Within hybrid DFT (HSE06), trigonal ordered ZnS0.5Te0.5 (space group P3m1) (+3% strain along [0001], no Poisson relaxation) is found to have a calculated bandgap of 1.07 eV. As measured, unstrained ZnS0.5Te0.5 (alloy) has a band gap of 2.36 eV. Within DFT (r2SCAN), orthorhombic Mg4 S2 Se3 Zn1 (space group Imm2) (remark: without LO-TO splitting) is found to have a highest optical phonon frequency at Γ of 369 cm⁻¹.